Calculations on a neutral Cs vacancy (V(Cs)) in Cl4Cs2Pt [P4/mmm, tetragonal] (supercell of 28 atoms) with r2SCAN+rVV10 yield a total spin magnetic moment of the cell of 1 μ_B and a largest on-site spin moment of 0.142 μ_B.
Calculations on a neutral Cs vacancy (V(Cs)) in CsKS [P4/nmm, tetragonal] (supercell of 24 atoms) with PBEsol+D3(BJ) (remark: doubtful: the moment doesn't fit the electron count, so bands are partly filled on this k-mesh) yield a total spin magnetic moment of the cell of 0.877 μ_B and a largest on-site spin moment of 0.072 μ_B.
Calculations on Ce incorporated on the Lu sublattice (Ce(Lu)) in M'-type LuO4Ta (substituted fraction x = 1/4) with r²SCAN yield a total spin magnetic moment of the cell of 1 μ_B and a largest on-site spin moment of 0.921 μ_B.
Calculations on Cu incorporated on the Cr sublattice (Cu(Cr)) in L12 CrPt3 (substituted fraction x = 1/8) with SCAN+rVV10 (remark: doubtful) yield a total spin magnetic moment of the cell of 21.52 μ_B.
Calculations on Na incorporated on the Mg sublattice (Na(Mg)) in Mg6MnO8 [Fm-3m, cubic] (16.7% Na-doped) with r²SCAN yield a total spin magnetic moment of the cell of 2 μ_B and a largest on-site spin moment of 2.115 μ_B.
With HLE17, we obtain for N incorporated on the O sublattice (N(O)) in CCsF3O [P2_1/c, monoclinic] (substituted fraction x = 1/4) a total spin magnetic moment of the cell of 1.012 μ_B and a largest on-site spin moment of 0.652 μ_B.
With r2SCAN+D4, we obtain for Se substituting for Cl (18-fold site) in Ba7F12Cl2 [P-6] (1 in 4) a total spin magnetic moment of the cell of 1 μ_B and a largest on-site spin moment of 0.819 μ_B.
With vdW-DF-cx+U, we obtain for N incorporated on the O sublattice (N(O)) in fluorite-type AmO2 (substituted fraction x = 1/16) a total spin magnetic moment of the cell of 39 μ_B and a largest on-site spin moment of 5.652 μ_B.
With WC, we obtain for a neutral Ge vacancy (V(Ge)) in ordered Ge0.5Si0.5O2 [P2_1/c, monoclinic] (supercell of 36 atoms) (remark: doubtful: the moment doesn't fit the electron count, so bands are partly filled on this k-mesh) a total spin magnetic moment of the cell of 3.734 μ_B and a largest on-site spin moment of 0.360 μ_B.
Calculations on Te incorporated on the Ru sublattice (Te(Ru)) in B20 RuSi (substituted fraction x = 1/16) with AM05 (remark: doubtful) yield a total spin magnetic moment of the cell of 0.042 μ_B and a largest on-site spin moment of 0.004 μ_B.
With r²SCAN, we obtain for a neutral Co-on-Ta antisite (site 2 of 2) in Ta3NbCo12 [P-6m2] (48-atom cell) (remark: doubtful) a total spin magnetic moment of the cell of 28.03 μ_B.
With HSE, we obtain for neutral N on the C site (N(C)) in CCrN4Ti4 [R-3m, rhombohedral] (supercell of 40 atoms) a total spin magnetic moment of the cell of 7.417 μ_B and a largest on-site spin moment of 2.487 μ_B.